With DFT-PBEsol, we obtain for Mg$_4$ZnTe$_5$ (#119) a CBM effective mass of 0.16 m_0.